First-principles data

* Sc2CuAgSe4 (Cm), pressure: 3 GPa: DFT (PBEsol) lowest Γ-point phonon frequency excluding acoustic modes (imaginary reported as negative) 63.34 1/cm
* Tl3TeBr (C2/m), (100)-plane biaxial strain: +3%: HSE06 hybrid DFT lowest Γ-point phonon frequency excluding acoustic modes (imaginary reported as negative) 15.75 1/cm
* SrGaB2O6 (R-3), -1% biaxial strain in the (0001) plane: r2SCAN meta-GGA lowest Γ-point phonon frequency excluding acoustic modes (imaginary reported as negative) 124.3 1/cm
* Sr2Cu2CdO2Se2 (I4/mmm), constrained to the Sr2Cu2ZnO2Se2 lattice: DFT (PBEsol) lowest Γ-point phonon frequency excluding acoustic modes (imaginary reported as negative) -211.3 1/cm
* Mo2TiS3Se3 (P3m1), constrained to the Hf2TiS3Se3 lattice: r2SCAN+rVV10 lowest Γ-point phonon frequency excluding acoustic modes (imaginary reported as negative) -85.72 1/cm
* ZnO (F-43m), [001] axis strained uniaxially by +2.4%: DFT (PBEsol) lowest Γ-point phonon frequency excluding acoustic modes (imaginary reported as negative) 376.4 1/cm
* Zr6NiGa2 (P-62m): DFT (PBEsol) lowest Γ-point phonon frequency excluding acoustic modes (imaginary reported as negative) 106.7 1/cm
* Mg5CdZn4Sn2 (I4/mmm), +2.4% biaxial strain in the (001) plane, other dimensions held: PET-OMat-S (machine-learned potential) lowest Γ-point phonon frequency excluding acoustic modes (imaginary reported as negative) 24.59 1/cm
* Mo3Co2Ni (P-6m2), on the lattice of Mo3Ru2Ni: SevenNet-0 (machine-learned potential) lowest Γ-point phonon frequency excluding acoustic modes (imaginary reported as negative) 40.27 1/cm
* PbSn5Se6 (C2/m): PET-OMat-S (machine-learned potential) lowest Γ-point phonon frequency excluding acoustic modes (imaginary reported as negative) -37.09 1/cm
* Al3B2P3As2 (R3m): MACE-MPA-0 (machine-learned potential) lowest Γ-point phonon frequency excluding acoustic modes (imaginary reported as negative) 64.45 1/cm
* Hf3Pb (Cmcm): SevenNet-0 (machine-learned potential) (remark: doubtful) lowest Γ-point phonon frequency excluding acoustic modes (imaginary reported as negative) 42.06 1/cm